Computed values

a shorted capacitor of polar (Pca21) Hf0.5Zr0.5O2 (001) between Ti-ended TiN(111) electrodes, 8 cation planes thick, ordered alloy, rock-salt TiN strained to fit the film, abrupt single-domain model, polarization counted from cubic fluorite, polarized from bottom to top, with one added O atom between cation planes 1 and 2 from the bottom, one per 79 Å², neutral cell by LDA on r2SCAN+rVV10 geometries (remark: not checked against measurements; the film became distorted at an interface) → ΔE_f(added O), O2 reference at 0 K, uncorrected -2.86 eV